Simulation summary

monoclinic SrBiO3 (wavelength: 580, thickness: 500, diameter: 5, bias: 0, gap: HSE06, bands: semilocal, electron mobility: 30, hole mobility: 30) was studied in a device simulation on DFT inputs (remark: with an input set by hand), where its photodiode electron mobility μ_n equals 30.0 cm² V⁻¹ s⁻¹ and its hole mobility in the photodiode equals 30.0 cm² V⁻¹ s⁻¹.
Within AMSET (on r2SCAN's bands), BaCuScS3 (Cmcm) is found to have a photodiode electron mobility μ_n of 24.2 cm² V⁻¹ s⁻¹ and a hole mobility in the photodiode of 19.6 cm² V⁻¹ s⁻¹.
irarsite (IrAsS) (P213) was studied in AMSET (on r2SCAN's bands), where its photodiode electron mobility μ_n equals 211.0 cm² V⁻¹ s⁻¹ and its hole mobility in the photodiode equals 187.2 cm² V⁻¹ s⁻¹.